clean m-ZrO₂(1̄11), Mo atom (bonded to 6 C) of intact adsorbed Mo(CO)6, θ = 0.75 nm⁻² / HSE06 ΔSCF on r²SCAN+rVV10 geometries (remark: not checked against measurements; less sure for a transition metal in a compound) / core-level Mo 3d5/2 binding-energy shift (relative to Mo bonded to 6 C in gaseous hexacarbonylmolybdenum): -1.64 eV
polar Pca2₁ phase of HfO₂ with 6.25 cat.% In and compensating vacancies on 1.56% of O sites, (111) film, equibiaxial strain +2%, one SQS realization, cell contents Hf₃₀In₂O₆₃ / HSE06 on r²SCAN+rVV10 geometries (remark: not checked against measurements) / calculated band gap (counting any defect levels): 5.11 eV
clean Si0.75Ge0.25(001)-2×1, band of the bend of SiH bonded to Ge and two Si (2 modes per cell) at the reacting site after the step SiH2Cl2(g) → SiHCl2* + H* (at the two atoms of one dimer (bare Si and bare Si)), slab model with a cell area of 2.4 nm² / r²SCAN+rVV10 (remark: not checked against measurements; this method's intensities are noisy on Si and Ge, and weak ones by twofold or more; the product may have lower forms) / infrared intensity (per cell, field normal to the surface): 0.5 km/mol
monoclinic hafnium oxide (P2₁/c, no. 14), Coᵢ center / G0W0 from r²SCAN + r²SCAN relaxation energies (remark: a lower state may be missing; less sure for a partly filled d or f shell; the host's gap may be too narrow; not converged with the cell's size; not checked against measurements) / transition level above valence band (0/-1): 4.78 eV
lone Ti adatom on a suspended 1H-MoS₂ sheet, one layer thick, with a 21.8° tilt boundary of pentagons and heptagons with S-S bonds / r²SCAN+rVV10 (remark: this method missed its lab check) / binding energy (at its deepest site, against the free atom, positive if bound): 7.00 eV / energy relative to bulk Ti (at its deepest site): -2.13 eV / energy relative to an adatom on the pristine sheet (at its deepest site): -4.56 eV
cyclo[C(CH₃)CH₂CH₂CHCH] adsorbate on the Si-terminated PtSi(011) facet (axes b < a < c) / rev-vdW-DF2 / net Bader charge on the adsorbate: -1.15 e / work function change on adsorption (one adsorbate per 1.58 nm²): -0.48 eV / highest harmonic wavenumber of the adsorbate: 3000 cm-1
gaseous IrOCl⁺, cation of: chlorooxoiridium / ωB97M-V//ωB97X-D3(BJ) / ground-state spin multiplicity: 2
unimolecular decomposition of SiCl(OH)₂(g) to Si(OH)₂(g) and Cl(g) / r²SCAN-D4//ωB97X-D3(BJ) (remark: not checked against measurements) / bond dissociation energy at 0 K: 3.05 eV
wurtzite GaN with Y on 33.3% of the cation sites, (0001) film at +3% biaxial strain, one quasi-random Ga32Y16N48 cell / r²SCAN+rVV10 (remark: not checked against measurements) / lattice constant a: 3.499 Å / lattice constant c: 5.131 Å
amorphous InGaZnO4 of low density (5.53 g/cm³), H atom (neighbours Zn at 1.76 Å (which has 3 O), In at 1.94 Å (5 O); nearest O at 2.44 and 2.51 Å) at interstitial H (charge -1; as H on metal; nearest metals Zn at 1.8 Å, In at 1.9 Å, Zn at 2.5 Å, Ga at 2.8 Å and In at 3.1 Å) / r²SCAN (remark: such values missed their lab check, which had only other elements; a learned potential made the glass; usually not the lowest form at this charge) / quadrupole coupling C_Q of ²H: -0.032 MHz / field-gradient asymmetry η: 0.69
electron-attachment-induced OH loss from gas-phase In(OH)₃ giving In(OH)₂⁻ / ωB97M-V//ωB97X-D3(BJ) (remark: not checked against measurements) / thermochemical threshold energy at 0 K: 1.12 eV
zinc-blende SiGe (F-43m), B on Ge's site next to a vacancy of Si, an ordered alloy, in its lowest form at each charge / DD-r²SCAN (remark: the spin is unsure; not checked against measurements) / relaxation volume (charge -1, Fermi level at the valence band top): -22.6 Å³ / relaxation volume (charge -1, Fermi level at the conduction band bottom): -19.9 Å³ / slope of the formation energy with tensile biaxial strain in the (001) plane (charge -1, Fermi level at the valence band top): 159 meV/% / slope of the formation energy with tensile strain under uniaxial stress along [110] (charge -1, Fermi level at the valence band top, minimum over orientations): 52 meV/% / slope of the formation energy with tensile strain under uniaxial stress along [110] (charge -1, Fermi level at the valence band top, maximum over orientations): 101 meV/%